DFT results

Calculations on hexagonal Ta₄GeB₂As [P6̄m2, #187] with DFT-r2SCAN yield an imaginary dielectric function ε2 (interband only) at 0.5 eV of 28, an imaginary dielectric function ε2 (interband only) at 0.75 eV of 27, an imaginary dielectric function ε2 (interband only) at 1 eV of 29, an imaginary dielectric function ε2 (interband only) at 1.25 eV of 32, an imaginary dielectric function ε2 (interband only) at 1.5 eV of 24 and an imaginary dielectric function ε2 (interband only) at 2 eV of 19.